Simulation summary

hexagonal BN, missing N atom neighboring a B antisite on the N site, at the measured lattice, charge 0, spin 1/2, about Cs symmetry, nucleus: B with 1 N at 1.49 Å and 1 B at 1.63 Å, 1.63 Å from the atom with the most spin by DD-PBE0 on HSE06 geometries => isotropic hyperfine parameter a for ¹¹B 11.4 MHz, dipolar hyperfine coupling T of ¹¹B (A∥ = a_iso + 2T) 12.3 MHz, N↑ − N↓ in the atom's Voronoi cell 0.227 electrons
4H-SiC (P63mc), B on C's site next to Be on Si's site, 4H polytype, charge 0, spin 1/2, on the hexagonal site of Si and the quasi-cubic site of C, about Cs symmetry, nucleus: B with 3 Si at 1.93 to 1.96 Å, part of the defect and with the most spin by r2SCAN on HSE06 geometries (remark: this charge is never the stable one; probably depends on the cell's size; in a test radical the isotropic part was over 25% off the all-electron value) => isotropic hyperfine parameter a for ¹¹B 9.12 MHz, dipolar hyperfine coupling T of ¹¹B (A∥ = a_iso + 2T) 10.1 MHz
wurtzite GaN (P63mc), B on Ga's site next to F on N's site, charge +1, spin 1/2, about C1 symmetry, nucleus: B with 3 N at 1.53 Å, part of the defect, 3.71 Å from the atom with the most spin by r2SCAN on HSE06 geometries (remark: this charge is never the stable one; in a test radical the isotropic part was over 25% off the all-electron value) => isotropic hyperfine parameter a for ¹¹B -0.18 MHz, dipolar hyperfine coupling T of ¹¹B (A∥ = a_iso + 2T) 0.53 MHz